{"compound": "Y substituting for Hf at a (011)-oriented head-to-tail 90° domain wall in ferroelectric orthorhombic HfO2 (Pca21)", "system": "one defect of charge -1 per 74 Å² of twin boundary, at (0.5, 0.5, 0) in the nonpolar parent cell, b and c swapped across the boundary by (a,c,b)", "method": "LDA on r2SCAN+rVV10 geometries", "remark": "not checked against measurements; the periodic cell distorts the wall's potential step; uncorrected for its images' field, which can attract the wall", "size of its energy difference between the two domains [eV]": 0.022}
{"compound": "vacancy of O at the head-to-tail 90° domain wall on (011) in polar orthorhombic (Pca21) HfO2", "system": "a twin that exchanges b and c, by the operation (a,c,b), charge +2, defect at (0.25, 0.75, 0.75) of the non-polar parent's cell, 3-fold O site, one defect per 74 Å² of wall", "method": "r2SCAN+rVV10", "remark": "not checked against measurements; the periodic cell distorts the wall's potential step; uncorrected for its images' field, which can attract the wall", "size of its energy difference between the two domains [eV]": 0.000}